Simulation summary

HSE06 run on CaAsN in Pnma finished: calculated energy gap = 0.52 eV
r2SCAN run on AgO2 in Pnnm finished: V/N = 12.5 A^3/atom
r2SCAN with spin-orbit coupling run on AuAsTe in Pca21 finished: VBM spin splitting (r2SCAN) = 41 meV, spin splitting at the bottom of the conduction band with the r2SCAN meta-GGA = 71 meV, valley splitting energy at the top of the valence band with the r2SCAN meta-GGA = 0.000 meV
GLLB-SC run on SrH2 in Fm-3m finished: calculated GLLB-SC direct–fundamental gap difference = 1.70 eV
PBEsol, Reuss's bound at 300 K run on Nb3SnH in Ama2 finished: PBEsol-calculated K_Reuss at 300 K = 172 GPa
r2SCAN run on Ca3Ga2Si3O12 in Ia-3d finished: fractional four-phonon contribution to the inverse lifetime of heat-carrying phonons at 300 K from Boltzmann transport theory at the r2SCAN level = 3 %
r2SCAN+rVV10 run on MgMnI4 in R-3m (remark: or more) finished: electron effective mass in the heaviest direction = 50 m_e, mh* along the heaviest direction = 50 m_e
r2SCAN+rVV10 run on CuTh2Te6 in P21/m finished: V/N = 31.1 A^3/atom